Mn3Fe2O2F8 (#14) / r²SCAN+U / calculated direct band gap: 1.99 eV
LuSF (#166) / HSE06 / calculated direct band gap: 4.35 eV / crystal density: 6.74 g cm⁻³ / signed distance to the hull of all other phases (positive above): 15 meV atom⁻¹; vs experiment: LuSF (hexagonal β, P63/mmc): density 6.73 g/cm³ (X-ray density)
Fe3AlO6 (R3) / HSE06 / calculated direct band gap: 3.47 eV
Ca(N3)2 (Fddd) / HSE06 / calculated direct band gap: 4.76 eV
CrICl (#15) / r²SCAN+U / calculated direct band gap: 1.43 eV
LaMnBiO (#129) / r²SCAN+rVV10 / calculated direct band gap: 0.91 eV
Sr2InBSe5 (#26) / HSE06 / calculated direct band gap: 2.41 eV
KPt3IrO8 (R-3m) / r²SCAN / calculated direct band gap: 1.34 eV
Li2YScO4 (#119) / HSE06 / calculated direct band gap: 6.06 eV
Mn2In2O7 (#227) / r²SCAN+U / calculated direct band gap: 2.15 eV
RbPaSe3 (#221) / HSE06 / calculated direct band gap: 1.57 eV
FeZrTe (F-43m) / HSE06 / calculated direct band gap: 2.57 eV